Formula, Space group, Case, Method, Remark, Result, experiment
Au8Sn, I4/mmm, -, MS-B86bl, doubtful: it includes the strain energy of another functional's geometry, formation energy -0.02 eV atom⁻¹, -
PdCu5Zn6, Cmmm, -, r²SCAN+D3(BJ), -, density of states within about 0.4 eV of the Fermi energy 0.270 states/eV per atom, -
SnSi3CGe3, R3m, "In on the Sn site, 1 in 4", HSE, doubtful: it includes the strain energy of another functional's geometry, energy of substitution 0.13 eV, -
Hf6TiN7, I4/mmm, "C substituting for N (site 3 of 4), 7.14% C", r²SCAN+SOC, -, density of states within about 0.4 eV of the Fermi energy 0.318 states/eV per atom, -
Sn7SiGe8, P1, "neutral Ge vacancy (site 6 of 8), 32-atom cell, from the pure elements", GGA-PBEsol, doubtful, ΔE_f 1.84 eV, -
AuCoF6, P-1, "free-standing 2D crystal, 3 layers", r²SCAN+rVV10, -, conduction band minimum below the vacuum level 7.43 eV, -
(010)-oriented wolframite-type GaTaO4 surface, -, 11.2 Å film, HSE, -, computed lowest direct band-gap energy E_dir 4.880 eV, -
KTlCl2, Fm-3m, "(110) surface, 5.3 Å film", DFT-LDA, doubtful: it includes the strain energy of another functional's geometry, surface energy σ 0.22 J/m², -
V4Ru4Ir5, I4/m, -, rev-vdW-DF2, -, density of states within about 0.4 eV of the Fermi energy 0.933 states/eV per atom, -
fluorite CeO2, -, "K on the Ce site, 1 in 8", AK13, -, computed max. energy gap near E_F 1.748 eV; computed HOMO-LUMO gap 0.000 eV, "undoped CeO2 (cubic, Fm-3m): band gap = 3.2 eV"
MgAu5Bi, P4/mmm, "neutral Au-on-Bi antisite, 28-atom cell, from the pure elements", OFR2, doubtful: it includes the strain energy of another functional's geometry, ΔE_f 0.54 eV, -
CuAlSSe, I212121, "P substituting for S, 1 in 8", vdW-DF2, -, computed max. energy gap near E_F 1.349 eV; computed HOMO-LUMO gap 0.000 eV, -
HfRuSi, Pnma, "(010) surface, 8.1 Å film", r²SCAN, -, computed band-gap energy 0.00 eV, -
RuIr8, I4/mmm, -, SevenNet-0 (machine-learned potential), -, bulk modulus 311 GPa, -
Sc4GeAs2Se, P2/m, "Ti on the Sc site (next to 3 As, 1 Ge and 2 Se), 25% Ti", r²SCAN+SOC, -, density of states within about 0.4 eV of the Fermi energy 0.355 states/eV per atom, -
PdSnSe3, C2/m, "neutral Sn vacancy, 30-atom cell, from the pure elements", r²SCAN+rVV10, -, ΔE_f 3.31 eV, -